{"formula": "F on N's site in a stack of amorphous HfO2 and amorphous SiO2 between TiN(001) electrodes with 1.7 more O per nm²", "case": "in the electrode's outer plane at interface 1 (with the amorphous HfO2), at a site bonded to 5 Ti, 8.6×10¹³ per cm²", "xc": "r2SCAN", "remark": "one site in one model; not checked against measurements", "formation energy at the Fermi energy of the electrode, using F2 and N2 molecules as chemical potential references [eV]": -1.82}